Computed values

Formula, Space group, Theory, Electric field gradient Vzz at In [×10²¹ V/m²], Asymmetry parameter of the electric field gradient at In, In quadrupolar coupling constant CQ (absolute value) [MHz], Highest-frequency In NQR line [MHz]
CaY2In, P4/mmm, r²SCAN, -2.56, 0.00, 47.8, 7.97